| formula | symmetry | theory | remark | E_form [eV/atom] |
|---|---|---|---|---|
| Ti4Zr4SiGe3 | #107 | r²SCAN+SOC | - | -0.82 |
| Mo5S2Se6Te2 | #156 | HSE06 hybrid DFT | doubtful: it includes the strain energy of another functional's geometry | -0.37 |
| IrCuZnSn | I-4m2 | optPBE-vdW | - | -0.05 |
| ZnAgIn | #187 | PET-MAD-S 1.6 (machine-learned potential) | - | 0.08 |
| VAl3Fe6Si2 | #65 | DFT (PBEsol) | - | -0.55 |
| HfNb3P4 | Pm-3m | r²SCAN-L | - | -0.80 |
| Bi2Cu2O2SSe | #99 | PBEsol+D3(BJ) | - | -0.80 |
| ReO3-type HfCaF6 | - | DFT (PBEsol) | doubtful: two programs disagree under PBEsol | -3.92 |
| NiTaF6 | Fm-3m | DFT (PBEsol) | doubtful | -2.54 |
| In2Au3Sc2 | #166 | optB88-vdW | doubtful: it includes the strain energy of another functional's geometry | -0.57 |
| Zn2Pd3Mo | #123 | DFT (PBEsol) | - | -0.38 |
| KFePb2O6 | R3 | HSE06 hybrid DFT | not the ground state; doubtful: it relaxed to a cell whose proportions differ from the given one's by over 8% | -0.97 |